Simulation summary

Within AFQMC on cohesion (with the RPA's size correction), KLi2Sb in Fm-3m is found to have an auxiliary-field QMC cohesive energy E_coh of 2.39 eV per atom and a correlation share of E_coh of 48 %. Within AFQMC on cohesion (with the RPA's size correction), CaPbAl4O8 in Imm2 is found to have an auxiliary-field QMC cohesive energy E_coh of 5.989 eV per atom and a correlation share of E_coh of 31 %. Within AFQMC on cohesion (with the RPA's size correction), Be2GeSiN4 in I-4 is found to have an auxiliary-field QMC cohesive energy E_coh of 5.50 eV per atom and a correlation share of E_coh of 37 %. KAgSe in P4/nmm was studied in AFQMC on cohesion (with the RPA's size correction), where its auxiliary-field QMC cohesive energy E_coh equals 2.88 eV per atom and its correlation share of E_coh equals 45 %. Within AFQMC on cohesion (with the RPA's size correction), AlAsO4 in I-4 is found to have an auxiliary-field QMC cohesive energy E_coh of 5.17 eV per atom and a correlation share of E_coh of 39 %. Within AFQMC on cohesion (with the RPA's size correction), ilmenite-type MgSnO3 is found to have an auxiliary-field QMC cohesive energy E_coh of 5.012 eV per atom and a correlation share of E_coh of 40 %. Ba3Al2O5F2 in I4/mmm was studied in AFQMC on cohesion (with the RPA's size correction), where its auxiliary-field QMC cohesive energy E_coh equals 5.74 eV per atom and its correlation share of E_coh equals 32 %. LiSnCl3 in R3c was studied in AFQMC on cohesion (with the RPA's size correction), where its auxiliary-field QMC cohesive energy E_coh equals 3.39 eV per atom and its correlation share of E_coh equals 34.9 %. Within AFQMC on cohesion (with the RPA's size correction), LiCdSb in F-43m is found to have an auxiliary-field QMC cohesive energy E_coh of 2.33 eV per atom and a correlation share of E_coh of 51 %. Within AFQMC on cohesion (with the RPA's size correction), Sr3CdS4 in Pmmm is found to have an auxiliary-field QMC cohesive energy E_coh of 4.26 eV per atom and a correlation share of E_coh of 30 %. Within AFQMC on cohesion (with the RPA's size correction), Ca2H3I in P-3m1 is found to have an auxiliary-field QMC cohesive energy E_coh of 2.93 eV per atom and a correlation share of E_coh of 28 %. 2H delafossite AgAlO2 was studied in AFQMC on cohesion (with the RPA's size correction), where its auxiliary-field QMC cohesive energy E_coh equals 5.15 eV per atom and its correlation share of E_coh equals 38.3 %. Within AFQMC on cohesion (with the RPA's size correction), CaGeN in C2/m is found to have an auxiliary-field QMC cohesive energy E_coh of 4.05 eV per atom and a correlation share of E_coh of 52.3 %. In2AlPS3 in Cm was studied in AFQMC on cohesion (with the RPA's size correction), where its auxiliary-field QMC cohesive energy E_coh equals 3.813 eV per atom and its correlation share of E_coh equals 40 %. Within AFQMC on cohesion (with the RPA's size correction), defect chalcopyrite HgGa2S4 in I-4 is found to have an auxiliary-field QMC cohesive energy E_coh of 3.345 eV per atom and a correlation share of E_coh of 44 %. Within AFQMC on cohesion (with the RPA's size correction), chalcopyrite MgSiAs2 is found to have an auxiliary-field QMC cohesive energy E_coh of 3.46 eV per atom and a correlation share of E_coh of 46 %. Within AFQMC on cohesion (with the RPA's size correction), alpha-LiMgP is found to have an auxiliary-field QMC cohesive energy E_coh of 3.15 eV per atom and a correlation share of E_coh of 38.1 %. Within AFQMC on cohesion (with the RPA's size correction), CaAl2O4 in P21/m is found to have an auxiliary-field QMC cohesive energy E_coh of 6.209 eV per atom and a correlation share of E_coh of 30 %. Cu2MgSnTe4 in I-42m was studied in AFQMC on cohesion (with the RPA's size correction), where its auxiliary-field QMC cohesive energy E_coh equals 3.108 eV per atom and its correlation share of E_coh equals 51 %. Within AFQMC on cohesion (with the RPA's size correction), Ba2MgF6 in I4/mmm is found to have an auxiliary-field QMC cohesive energy E_coh of 5.227 eV per atom and a correlation share of E_coh of 24 %. Within AFQMC on cohesion (with the RPA's size correction), Ba2MgMoO6 in Fm-3m is found to have an auxiliary-field QMC cohesive energy E_coh of 5.72 eV per atom and a correlation share of E_coh of 45.5 %. Within AFQMC on cohesion (with the RPA's size correction), Mg3ZnS4 in P-43m is found to have an auxiliary-field QMC cohesive energy E_coh of 3.78 eV per atom and a correlation share of E_coh of 29 %. KPN2 in I-42d was studied in AFQMC on cohesion (with the RPA's size correction), where its auxiliary-field QMC cohesive energy E_coh equals 4.182 eV per atom and its correlation share of E_coh equals 52 %. Within AFQMC on cohesion (with the RPA's size correction), SrMgF4 in Cmc21 is found to have an auxiliary-field QMC cohesive energy E_coh of 5.133 eV per atom and a correlation share of E_coh of 23 %.